At the DFT-r2SCAN level, CdBe3Te4 (space group I-42m) shows an incompressibility of 54 GPa.